tetragonal B1 Fe2 Si2 Y1 (P4/mmm) was studied in r²SCAN, where its mean interband ε2 from 800 to 2500 nm equals 26. Within r²SCAN, tetragonal As1 La1 Ni2 Sb1 (P4/nmm) is found to have a mean interband ε2 from 800 to 2500 nm of 33. monoclinic Pd3 Pt2 Zn2 (C2/m) was studied in r²SCAN, where its mean interband ε2 from 800 to 2500 nm equals 50. Within r²SCAN, tetragonal As4 La2 Mg1 Pd3 (P-4m2) is found to have a mean interband ε2 from 800 to 2500 nm of 17. Within r²SCAN, trigonal Mo1 Nb3 V8 (P3m1) is found to have a mean interband ε2 from 800 to 2500 nm of 52. Zr2PdGa3 (P63/mmc) was studied in r²SCAN, where its mean interband ε2 from 800 to 2500 nm equals 36. Within r²SCAN, monoclinic Hf2 N4 Sc3 (C2/m) is found to have a mean interband ε2 from 800 to 2500 nm of 23. PtAl (C2/m) was studied in r²SCAN, where its mean interband ε2 from 800 to 2500 nm equals 17. tetragonal Ba2 Ge1 Sn4 Zn3 (P-4m2) was studied in r²SCAN, where its mean interband ε2 from 800 to 2500 nm equals 23. tetragonal Au3 Ca4 Pd1 (I4/mmm) was studied in r²SCAN, where its mean interband ε2 from 800 to 2500 nm equals 8.6. monoclinic Cu8 Pt2 Rh1 (C2/m) was studied in r²SCAN, where its mean interband ε2 from 800 to 2500 nm equals 49. tetragonal Zn3 Zr4 (I4/mmm) was studied in r²SCAN, where its mean interband ε2 from 800 to 2500 nm equals 39. Within r²SCAN, tetragonal Al5 Cu1 La1 (P4/mmm) is found to have a mean interband ε2 from 800 to 2500 nm of 37. Within r²SCAN, V4AlC3 MAX phase is found to have a mean interband ε2 from 800 to 2500 nm of 32. monoclinic Pd6 Si1 Sr2 Zn1 (C2/m) was studied in r²SCAN, where its mean interband ε2 from 800 to 2500 nm equals 22. Within r2SCAN+rVV10, monoclinic Au1 Cu1 Te1 (C2/m) is found to have a mean interband ε2 from 800 to 2500 nm of 17. Within r²SCAN, tetragonal Mg2 Sn1 Sr1 (P4/nmm) is found to have a mean interband ε2 from 800 to 2500 nm of 13. orthorhombic Al1 Au5 Pd2 (Pbam) was studied in r²SCAN, where its mean interband ε2 from 800 to 2500 nm equals 42. Within r²SCAN, Ti3Co2Ir (P4/mmm) is found to have a mean interband ε2 from 800 to 2500 nm of 27. tetragonal P1 Te1 Zr1 (P4/nmm) was studied in r2SCAN+rVV10, where its mean interband ε2 from 800 to 2500 nm equals 8.5. orthorhombic Au1 Hf1 Zn2 (Cmcm) was studied in r²SCAN, where its mean interband ε2 from 800 to 2500 nm equals 33. tetragonal Mg1 Sr3 Zn2 (P4/mmm) was studied in r²SCAN, where its mean interband ε2 from 800 to 2500 nm equals 24. Within r²SCAN, rhombohedral Ga1 Y2 Zn16 (R3m) is found to have a mean interband ε2 from 800 to 2500 nm of 47. Within r²SCAN, tetragonal Mo3 W2 (I4/mmm) is found to have a mean interband ε2 from 800 to 2500 nm of 20.